* Ba10Ge2O11 (R-3m): r2SCAN+rVV10 bulk modulus K 78 GPa
* LuVO3 perovskite: r2SCAN theoretical density 8.36 g/cm3, ΔE vs. competing phases -13 meV per atom, crystal binding energy relative to isolated atoms 6.77 eV/atom
* calcium ferrite-type CaAl2O4(001) slab: r2SCAN+rVV10 (remark: about 2.4 eV less on a face of like energy) semilocal ionization energy 6.92 eV, electron affinity E_ea calculated with a semilocal XC functional 1.46 eV
* CoV3N4 (cobalt vanadium nitride) (No. 194): r2SCAN bulk modulus K 299 GPa